Task: estimate the spin-polarized r²SCAN+rVV10 on geometries relaxed without spin result for a polar o-phase (Pca21) Hf0.5Zr0.5O2(001) capacitor with VO2-terminated SrVO3(001) top and bottom electrodes shorted together (8 cation planes thick, ordered alloy, cubic perovskite SrVO3 strained to fit the film, abrupt single-domain model, polarization counted from cubic fluorite) (remark: the same calculation in r2SCAN+rVV10 missed its lab check; the electrode is strained by up to 6.8%; an electrode reconstructed; sensitive to spin; includes any change in the interface's bonding).
Answer: change in electron Schottky barrier height on polarization reversal (P away from minus toward the electrode) -0.34 eV

Q: What does RPBE at r²SCAN's lattice give for a carbon-on-silicon substitution complexed with a hafnium-on-silicon substitution in quartz (SiO2) (P3221, #154) (charge 0, C1 symmetry, local vibrational mode: the highest of 5, in a phonon gap) (remark: its lab check passed, but had no case like this; the structure may be metastable in r2SCAN)?
A: The harmonic frequency is 998 1/cm.

Q: What does ωB97X-D3(BJ) give for the transition state of the gas-phase ligand exchange RuF5 + SiH2Cl2 → RuHF4 + SiHCl2F (quartet path)?
A: The forming Si–F bond length is 2.05 Å and the Si–F Mayer bond order (forming bond) is 0.38.

Q: What does r²SCAN+rVV10 give for a 5-atom Al cluster on W(110) (unreacted with the surface) (remark: this method missed its lab check)?
A: The energy of the heaped or upright form less the flat-lying form is 0.99 eV.

Task: estimate the r²SCAN+rVV10 result for layered hexagonal (held flat) Al0.67Sc0.33N with Ca on 4.17% of the cation sites and Si on 4.17% of the cation sites (stress-free, one quasi-random Al28Sc16Si2Ca2N48 cell).
Answer: effective coordination number (ECN) of Al 4.6, mean bond length around Al 1.978 Å, effective coordination number (ECN) of Sc 4.8, mean bond length around Sc 2.114 Å, effective coordination number (ECN) of Si 4.5 and mean bond length around Si 1.874 Å

Task: estimate the r²SCAN+rVV10 result for an unsupported 6-cation-layer (101) slab cleaved from ferroelectric o-HfO2 (Pca21) (polar axis c, with 3 H2O taken up on each face and 1 × (H⁺ taken off on the positive face and H⁺ added on the negative face) per 36 Å² cell) (remark: not checked against measurements; sensitive to the arrangement of H).
Answer: vacuum-level shift on going from the negatively to the positively polarised face -0.19 eV and ionisation potential shift relative to the clean slab (measured from the bulk valence band maximum, averaged over the two faces) -1.25 eV

Q: What does DD-PBE0 on HSE06 geometries give for substitutional aluminum complexed with substitutional aluminum in diamond cubic Si (charge -1, spin 1/2, about D3d symmetry, nucleus: Si with 4 Si at 2.36 Å, 4.37 Å from the atom with the most spin, mean of 6 alike)?
A: The Voronoi atomic spin population ρ is 0.000 electrons.

Task: estimate the rev-vdW-DF2 result for P absorbed interstitially just under the Si-terminated (111) surface of TiSi2 (C54) (axes a < b < c, 1.5 P atoms/nm², most stable site 2.15 to 4.3 Å deep) (remark: the clean surface is partly reconstructed; metastable, as a structure with a displaced host atom lies over 1 eV lower).
Answer: maximum host-atom displacement 0.93 Å and host deformation energy 3.43 eV

Task: estimate the PBEsol result for polar orthorhombic (Pca21) HfO2 with Be on 3.12% of the cation sites and compensating vacancies on 1.56% of the O sites (stress-free, one quasi-random Hf31BeO63 cell, uniform polarization reversal through the tetragonal structure) (remark: not checked against measurements; the tetragonal structure is distorted).
Answer: ΔE_sw (switching barrier) 53.4 meV per formula unit, energy of the switched state relative to the initial state, with the dopant sites unchanged 4.6 meV per formula unit and ferroelectric polarization P_s along c, half of the total reversal 2P_s 50.7 μC/cm²

Q: What does LAK ΔSCF on r²SCAN geometries give for a Zn atom (neighbours O at 1.90, 1.96 and 1.98 Å; nearest metal Zn at 3.14 Å; 2.8 Å from the defect) at interstitial H (charge +1; as a hydroxyl; nearest metals Zn at 2.3 Å, Ga at 2.4 Å, Zn at 2.8 Å, In at 3.0 Å and Ga at 3.1 Å) in amorphous InGaZnO4 (remark: not checked against measurements; a learned potential made the glass; the structure isn't a minimum in HSE06; includes a lasting rearrangement of the glass; without the cell's charged background, about 0.2 eV higher per unit of positive charge)?
A: The Zn 2p core-level shift (CLS) from the mean Zn binding energy in the pristine film is 0.63 eV.

Q: What does B3LYP-D4/C-PCM give for the fifth transition state in the aqueous cleavage of the Si-N bond of Si(NH2)3-NHSiH3 (a cluster model of silicon nitride) by HF with HCl (3 further explicit waters, etchant at 1 mol/L, its parts already together, associative path; at this point: H transfer)?
A: The r(Si–N_leaving) is 1.978 Å and the unsigned wavenumber of the imaginary mode is 1019 1/cm.

Task: estimate the optB88-vdW//rev-vdW-DF2 result for the reaction NiCp2* → Ni(Cp)* + (Cp)* on Ni/Si-terminated NiSi(111) precovered with 1.9 (Cp) per nm² (1.54 nm² cell) (remark: the same calculation in rev-vdW-DF2 missed its lab check on clean surfaces' barriers; DFT didn't follow the whole path; the clean surface's value is doubtful).
Answer: TS energy shift, covered minus clean surface, gas-referenced 0.23 eV

Task: estimate the HSE06 ΔSCF on r²SCAN+rVV10 geometries result for an O atom (bonded to H and C) of intact adsorbed acetic acid on clean (0001) face of Al2O3 in the alpha phase (coverage 0.73 per nm²) (remark: not checked against measurements; at best metastable, as a reacted form is lower; less sure, as electrons probably drifted into a level that the hole pulls down).
Answer: XPS chemical shift of O 1s vs. O bonded to H and C in the free AcOH molecule 0.94 eV

Task: estimate the RPBE result for the (33-61) boundary between twin-related grains of WC in the WC crystal structure (remark: not checked against measurements).
Answer: E_GB 3.968 J m⁻²

Q: What does harmonic transition-state theory on r²SCAN+rVV10//rev-vdW-DF2 give for CH2CCH* dissociation into CH2C* and CH* on the Al/Rh-terminated RhAl(110) surface (remark: the same calculation in rev-vdW-DF2 missed its lab check on barriers)?
A: The decadic logarithm of the forward rate coefficient in s⁻¹ at 200 °C is -6.5, the decadic logarithm of the forward rate coefficient in s⁻¹ at 300 °C is -3.0, the decadic logarithm of the forward rate coefficient in s⁻¹ at 400 °C is -0.6 and the log₁₀(k_−1/s⁻¹), reverse step, per site with θ = 1 for each reacting adsorbate, T = 300 °C is 6.9.

Task: estimate the B2GP-PLYP-D3(BJ)//ωB97X-D3(BJ) result for the gas-phase dissociation CuCp(C2H4) → CuCp + C2H4 (remark: not checked against measurements).
Answer: bond dissociation energy at 0 K 1.89 eV

Q: What does r²SCAN give for the Cu/HfN/Cu trilayer of fcc Cu(111) and rock-salt HfN(001), the HfN being 4 atomic planes thick (listed from the bottom up, matched at 15:8:15 surface cells, strained by up to 1.8%, close-packed rows parallel, the two leads aligned) (remark: this method missed its lab check; an idealized interface)?
A: The adhesion energy between the HfN and the upper Cu is 1.97 J m⁻².

Task: estimate the rev-vdW-DF2//r²SCAN+rVV10 result for (2,4-dimethylpentadienyl)(ethylcyclopentadienyl)ruthenium adsorbed on AlN(0001), with NH2 on three in four of the top Al atoms and NH3 on the rest (1.00 nm² cell) (remark: not checked against measurements; crowded by its periodic images; the polar slab has an unscreened field).
Answer: adsorption energy for molecular (undissociated) adsorption, negative if favorable -0.69 eV

Task: estimate the optB88-vdW//rev-vdW-DF2 result for the reaction Al(CH3CH(CH2)CH3)* + H* → Al* + CH3CH(CH3)CH3* on Al-terminated Al3Ti(110) (remark: this method puts whole depositions too far uphill).
Answer: reaction energy for separately adsorbed reactants and products -0.07 eV

Q: What does rev-vdW-DF2 give for adsorbed CH3C(O)CHCCHCH on Ir(111) (remark: this method missed its lab check)?
A: The E_f [CH4(g)/H2O(g)/H2(g) reference] is 5.04 eV.

Q: What does r²SCAN+rVV10//rev-vdW-DF2 give for cyclo[C(CH2CH3)CH2CH2CH2CH] adsorbed on Al/Ir-terminated IrAl(110) (remark: the same calculation in rev-vdW-DF2 missed its lab check)?
A: The adsorption energy E_ads (negative = bound) is -1.48 eV and the formation energy with CH4(g) and H2(g) as reference states is 5.18 eV.

Q: What does r²SCAN with half a core hole give for an O atom (of a hydroxyl; neighbours Zn at 2.14 Å (which has 5 O), In at 2.18 Å (6 O), In at 2.37 Å (6 O); H at 0.967 Å; 0.97 Å from the defect) at interstitial H (charge +1; as a hydroxyl; nearest metals Zn at 2.5 Å, Zn at 2.6 Å, In at 2.7 Å, In at 2.8 Å and Ga at 2.9 Å) in amorphous mixed oxide of indium, gallium and zinc in the atomic proportions 1:1:2 (1 eV broadening, energy scale calibrated to ZnO's measured peak) (remark: not checked against measurements; a learned potential made the glass; includes a lasting rearrangement of the glass)?
A: The O K-edge absorption cross section at the 1st of 3 peaks is 1.14 Mb, the maximum cross-section σ_max of O K-edge absorption peak 2 of 3 is 1.12 Mb and the O K-edge absorption cross section at the 3rd of 3 peaks is 0.54 Mb.

Q: What does scalar-relativistic MP2 give for an isolated pair of neutral Cl and Pd atoms (lowest electronic state found, relative to the separate atoms) (remark: not checked against measurements)?
A: The interaction energy at a separation of 0.3 Å is 5549.7 eV, the interaction energy at a separation of 0.35 Å is 3842.8 eV, the interaction energy at a separation of 0.4 Å is 2675.1 eV, the interaction energy at a separation of 0.45 Å is 1917.6 eV, the interaction energy at a separation of 0.5 Å is 1413.0 eV and the interaction energy at a separation of 0.6 Å is 816.5 eV.

Task: estimate the B2GP-PLYP-D3(BJ)//ωB97X-D3(BJ) result for the gas-phase dissociative ionization e⁻ + Fe(CO)3(CNMe) → Fe(CO)2(CNMe) + CO⁺ + 2 e⁻ (CNMe: methyl isocyanide) (remark: not checked against measurements; the double hybrid and the other functionals disagree; a ground state's spin is unsure; spin-contaminated; an electronic state is unsure).
Answer: reaction threshold energy from thermochemistry at 0 K 16.17 eV